Q: What does r²SCAN give for Nb₂Ni₃Ge (No. 194)?
A: The size of the Ni NMR quadrupolar coupling C_Q is 2.08 MHz, the max. NQR freq. (Ni) is 1.15 MHz, the germanium electric field gradient (V_zz) is -1.09 ×10²¹ V/m², the EFG asymmetry (Ge) is 0.00, the size of the Ge NMR quadrupolar coupling C_Q is 5.19 MHz and the max. NQR freq. (Ge) is 0.864 MHz.

Task: estimate the r²SCAN result for TbRuAsO (P4/nmm).
Answer: size of the As NMR quadrupolar coupling C_Q 48.2 MHz, max. NQR freq. (As) 24.1 MHz and oxygen electric field gradient (V_zz) 0.00 ×10²¹ V/m²

Q: What does r²SCAN give for Mo₂CoRh (No. 47)?
A: The size of the Co NMR quadrupolar coupling C_Q is 23.1 MHz, the max. NQR freq. (Co) is 4.94 MHz, the rhodium electric field gradient (V_zz) is 1.22 ×10²¹ V/m² and the EFG asymmetry (Rh) is 0.71.

Q: What does r²SCAN give for Ba6Tc2ON6 (R-3)?
A: The size of the Tc NMR quadrupolar coupling C_Q is 74.6 MHz, the max. NQR freq. (Tc) is 12.4 MHz, the oxygen electric field gradient (V_zz) is 0.20 ×10²¹ V/m², the EFG asymmetry (O) is 0.77, the size of the O NMR quadrupolar coupling C_Q is 0.127 MHz and the max. NQR freq. (O) is 0.035 MHz.

Task: estimate the r2SCAN+U result for CsK₂Cu₂F₇ (No. 139).
Answer: size of the K NMR quadrupolar coupling C_Q 1.35 MHz, max. NQR freq. (K) 0.676 MHz, copper electric field gradient (V_zz) 29.8 ×10²¹ V/m², EFG asymmetry (Cu) 0.00, size of the Cu NMR quadrupolar coupling C_Q 158 MHz and max. NQR freq. (Cu) 79.2 MHz

Q: What does r²SCAN give for Zr₃Cu₂Zn₃ (No. 189)?
A: The size of the Cu NMR quadrupolar coupling C_Q is 4.43 MHz, the max. NQR freq. (Cu) is 2.22 MHz, the zinc electric field gradient (V_zz) is -4.19 ×10²¹ V/m², the EFG asymmetry (Zn) is 0.62, the size of the Zn NMR quadrupolar coupling C_Q is 12.4 MHz and the max. NQR freq. (Zn) is 3.48 MHz.

Q: What does r²SCAN give for KOH (No. 14)?
A: The size of the O NMR quadrupolar coupling C_Q is 7.49 MHz, the max. NQR freq. (O) is 2.25 MHz, the hydrogen electric field gradient (V_zz) is 3.90 ×10²¹ V/m², the EFG asymmetry (H) is 0.00, the size of the H NMR quadrupolar coupling C_Q is 0.270 MHz and the max. NQR freq. (H) is 0.202 MHz.

Task: estimate the r²SCAN result for ordered K₁.₅Li₀.₅ThO₃ (No. 12).
Answer: size of the Th NMR quadrupolar coupling C_Q 3032 MHz and max. NQR freq. (Th) 908 MHz

Task: estimate the r²SCAN result for Ba2SrMoO6 (C2/m).
Answer: size of the Sr NMR quadrupolar coupling C_Q 20.5 MHz, max. NQR freq. (Sr) 3.34 MHz, molybdenum electric field gradient (V_zz) 0.82 ×10²¹ V/m², EFG asymmetry (Mo) 0.78, size of the Mo NMR quadrupolar coupling C_Q 0.434 MHz and max. NQR freq. (Mo) 0.119 MHz

Q: What does r²SCAN give for HfTa₂Mn₉ (No. 166)?
A: The size of the Ta NMR quadrupolar coupling C_Q is 245 MHz and the max. NQR freq. (Ta) is 49.6 MHz.

Task: estimate the r2SCAN+rVV10 result for C6H16Cl4MnN2 (P21/m).
Answer: size of the Mn NMR quadrupolar coupling C_Q 19.1 MHz and max. NQR freq. (Mn) 5.25 MHz

Task: estimate the r2SCAN+rVV10 result for C13H9BrF5N (Pc).
Answer: size of the Br NMR quadrupolar coupling C_Q 58.3 MHz and max. NQR freq. (Br) 30.5 MHz

Q: What does r2SCAN+rVV10 give for Ba₆BiSb₂P (No. 14)?
A: The size of the Sb NMR quadrupolar coupling C_Q is 91.7 MHz, the max. NQR freq. (Sb) is 25.8 MHz, the phosphorus electric field gradient (V_zz) is 1.86 ×10²¹ V/m² and the EFG asymmetry (P) is 0.46.

Task: estimate the r²SCAN result for LaCoC₂ (No. 9).
Answer: size of the Co NMR quadrupolar coupling C_Q 47.5 MHz and max. NQR freq. (Co) 9.93 MHz

Task: estimate the r²SCAN result for ZrBe2 (P6/mmm).
Answer: size of the Be NMR quadrupolar coupling C_Q 0.544 MHz and max. NQR freq. (Be) 0.272 MHz

Task: estimate the r2SCAN+rVV10 result for C₈H₈CuN₄NaO₂Se₄ (No. 14).
Answer: size of the Cu NMR quadrupolar coupling C_Q 39.8 MHz, max. NQR freq. (Cu) 20.2 MHz, oxygen electric field gradient (V_zz) -14.0 ×10²¹ V/m², EFG asymmetry (O) 0.79, size of the O NMR quadrupolar coupling C_Q 8.65 MHz and max. NQR freq. (O) 2.37 MHz

Task: estimate the r²SCAN result for MnRh3In2 (P-3m1).
Answer: size of the In NMR quadrupolar coupling C_Q 14.8 MHz and max. NQR freq. (In) 2.46 MHz

Task: estimate the r²SCAN result for CaLa2MgNi (P4/mmm).
Answer: size of the La NMR quadrupolar coupling C_Q 18.9 MHz, max. NQR freq. (La) 4.04 MHz, magnesium electric field gradient (V_zz) -2.90 ×10²¹ V/m², EFG asymmetry (Mg) 0.00, size of the Mg NMR quadrupolar coupling C_Q 14.0 MHz and max. NQR freq. (Mg) 4.19 MHz

Q: What does r²SCAN give for SrCoRhAs2 (I-4m2)?
A: The size of the As NMR quadrupolar coupling C_Q is 20.8 MHz and the max. NQR freq. (As) is 10.4 MHz.

Q: What does r2SCAN+rVV10 give for HfOSCl₆ (No. 14)?
A: The size of the O NMR quadrupolar coupling C_Q is 8.03 MHz, the max. NQR freq. (O) is 2.40 MHz, the sulfur electric field gradient (V_zz) is -18.2 ×10²¹ V/m², the EFG asymmetry (S) is 0.03, the size of the S NMR quadrupolar coupling C_Q is 30.5 MHz and the max. NQR freq. (S) is 15.2 MHz.

Q: What does r2SCAN+rVV10 give for SrLaCuTe₂Se (No. 63)?
A: The size of the La NMR quadrupolar coupling C_Q is 16.1 MHz, the max. NQR freq. (La) is 3.44 MHz, the copper electric field gradient (V_zz) is -0.97 ×10²¹ V/m², the EFG asymmetry (Cu) is 0.36, the size of the Cu NMR quadrupolar coupling C_Q is 5.15 MHz and the max. NQR freq. (Cu) is 2.63 MHz.

Task: estimate the r²SCAN result for Mn₄AuZnN₂ (No. 38).
Answer: size of the N NMR quadrupolar coupling C_Q 0.601 MHz and max. NQR freq. (N) 0.451 MHz

Task: estimate the r²SCAN result for TiNbAs (No. 59).
Answer: size of the Nb NMR quadrupolar coupling C_Q 19.9 MHz, max. NQR freq. (Nb) 3.29 MHz, arsenic electric field gradient (V_zz) -2.92 ×10²¹ V/m², EFG asymmetry (As) 0.83, size of the As NMR quadrupolar coupling C_Q 21.9 MHz and max. NQR freq. (As) 12.2 MHz

Q: What does r²SCAN give for CaCuSn₃ (No. 65)?
A: The size of the Cu NMR quadrupolar coupling C_Q is 10.1 MHz and the max. NQR freq. (Cu) is 5.14 MHz.

Task: estimate the r²SCAN result for Sr₂Au₃InGe₄ (No. 115).
Answer: size of the In NMR quadrupolar coupling C_Q 158 MHz and max. NQR freq. (In) 26.3 MHz

Task: estimate the r²SCAN result for CaPd4In2Al (R-3m).
Answer: size of the In NMR quadrupolar coupling C_Q 172 MHz, max. NQR freq. (In) 28.6 MHz, aluminum electric field gradient (V_zz) -1.79 ×10²¹ V/m², EFG asymmetry (Al) 0.00, size of the Al NMR quadrupolar coupling C_Q 6.33 MHz and max. NQR freq. (Al) 1.90 MHz

Task: estimate the r²SCAN result for MgHf₂ (No. 139).
Answer: size of the Hf NMR quadrupolar coupling C_Q 195 MHz and max. NQR freq. (Hf) 41.9 MHz

Task: estimate the r²SCAN result for La₂Co₄InGe₃ (No. 115).
Answer: size of the In NMR quadrupolar coupling C_Q 290 MHz and max. NQR freq. (In) 48.3 MHz

Q: What does r2SCAN+rVV10 give for C7H14ClNO6 (P-1)?
A: The size of the Cl NMR quadrupolar coupling C_Q is 6.30 MHz and the max. NQR freq. (Cl) is 3.29 MHz.

Q: What does r²SCAN give for CuAuZn₂ (No. 139)?
A: The size of the Zn NMR quadrupolar coupling C_Q is 2.03 MHz and the max. NQR freq. (Zn) is 0.610 MHz.

Task: estimate the r²SCAN result for NaLaMgTeO6 (P21/m).
Answer: size of the La NMR quadrupolar coupling C_Q 40.8 MHz, max. NQR freq. (La) 8.74 MHz, magnesium electric field gradient (V_zz) -0.198 ×10²¹ V/m², EFG asymmetry (Mg) 0.67, size of the Mg NMR quadrupolar coupling C_Q 0.955 MHz and max. NQR freq. (Mg) 0.267 MHz

Task: estimate the r2SCAN+U result for Sr₃Mn₂NbO₉ (No. 164).
Answer: size of the Nb NMR quadrupolar coupling C_Q 37.7 MHz and max. NQR freq. (Nb) 6.26 MHz